Calculated properties

1. monoclinic ZrO2, Sc_Zr-Ta_Zr, charge +1, spin 1/2, about C1 symmetry, nucleus: Ta with 7 O at 1.94 to 2.22 Å, part of the defect, 4.83 Å from the atom with the most spin: DFT-HSE06 (remark: transition-metal guests' couplings missed their lab check; the PAW potential made test molecules' isotropic parts too large; the isotropic part lacks core polarization; in a test radical the isotropic part was over 25% off the all-electron value) ¹⁸¹Ta hyperfine matrix eigenvalue with the smallest absolute value -0.71 MHz, ¹⁸¹Ta principal hyperfine constant of second-largest magnitude -0.83 MHz, ¹⁸¹Ta A-tensor principal component with the largest absolute value -0.89 MHz
2. gaseous SnMe4, name: tetramethyltin: G0W0@ωB97X-D3(BJ)//ωB97X-D3(BJ) IE of occupied level 1, numbered from the top with degenerate levels merged 10.1 eV
3. GaN(0001), with NH2 on three in four of the top Ga atoms and NH3 on the rest, etch step *Ga + *NH2 + HF(g) + HF(g) → *Ga-F + HF(g) + NH3(g) (HF turning NH2 into NH3, with a second HF as the proton's relay), 1.05 nm² cell: HSE06-D3(BJ)//r2SCAN+rVV10 (remark: not checked against measurements; the polar slab has an unscreened field) energy of the separated products relative to the separated reactants -1.15 eV, ΔE (separated reactants → separated products, best site) -1.15 eV, energy change from the separated reactants to the products as adsorbed, desorption not included -0.45 eV
4. 4H-SiC (P63mc), Si on C's site next to interstitial N, 4H polytype, charge +1, C1 symmetry, local vibrational mode: the 2nd highest of 5, in a phonon gap: PBEsol at r2SCAN's lattice (remark: its lab check passed, but had no case like this) mode frequency (harmonic) 693 cm-1
5. hexagonal La2O3 (#164), Hf_La-N_O, charge 0, on the O site with 4 La at 2.37 to 2.45 Å, atom: N with 1 Hf at 1.96 Å and 3 La at 2.39 Å, part of the defect: r2SCAN ΔSCF (remark: such values missed their lab check) N 1s binding energy minus that of nitrogen substituting for oxygen in charge state -1 0.81 eV, N 1s initial-state CLS vs. N_O (q = -1) 0.60 eV, final-state contribution to the N 1s core-level shift relative to N on the O site in charge state -1 0.21 eV
6. amorphous Ga-Zn oxide (Ga:Zn = 5:1), Ga atom (neighbours O at 1.87, 1.94, 1.95 and 1.97 Å; H at 1.74 Å; nearest metal Ga at 2.94 Å; 1.74 Å from the defect) at an O vacancy holding one H (charge +1; as H on metal; the missing O was bonded to 3 Ga; nearest metals Ga at 1.8 Å, Ga at 1.8 Å, Ga at 2.0 Å, Zn at 2.9 Å and Ga at 3.0 Å): HSE06 on r2SCAN geometries (remark: such values missed their lab check; a learned potential made the glass) NQCC C_Q for Ga-71 22.1 MHz, quadrupole asymmetry parameter η 0.41
7. non-crystalline In–Ga–Zn oxide with [In]:[Ga]:[Zn] = 2:1:1, O atom (bonded to 1 In, 2 Ga and 1 Zn; 3.08 Å from the defect) at interstitial H (charge +1; as a hydroxyl; nearest metals Ga at 2.3 Å, In at 2.6 Å, In at 2.8 Å, Ga at 3.1 Å and In at 3.2 Å): LAK on r2SCAN geometries (remark: such values missed their lab check; a learned potential made the glass; includes a lasting rearrangement of the glass) ¹⁷O quadrupolar coupling constant C_Q -3.04 MHz
8. non-crystalline Ga-Zn oxide of metal composition Ga:Zn = 1:1, O atom (bonded to 1 Ga and 3 Zn; 3.13 Å from the defect) at an O vacancy holding two H (charge +2; as one H on metal and a hydroxyl; the missing O was bonded to 2 Ga and 1 Zn; nearest metals Ga at 1.7 Å, Ga at 1.9 Å, Zn at 2.3 Å, Zn at 2.7 Å and Ga at 3.4 Å): LAK on r2SCAN geometries (remark: such values missed their lab check; a learned potential made the glass) ¹⁷O quadrupolar coupling constant C_Q 1.89 MHz